[PBEsol on HSE06 geometries] AlN, N self-interstitial next to a Si dopant on an Al site (N_i–Si_Al), charge +1, spin 1/2, about Cs symmetry, nucleus: Al with 5 N at 1.90 to 2.17 Å, 2.17 Å from the atom with the most spin (remark: the sign means little, as η is near 1): quadrupole coupling constant C_Q(²⁷Al) = -3.27 MHz
[DD-PBE0 on HSE06 geometries] alpha-Al2O3 (space group R-3c), C on O's site next to Ge on Al's site, charge +1, spin 1, about C1 symmetry, nucleus: Al with 5 O at 1.79 to 1.99 Å and 1 C at 2.19 Å, 2.19 Å from the atom with the most spin (remark: the sign means little, as η is near 1): quadrupole coupling constant C_Q(²⁷Al) = 4.07 MHz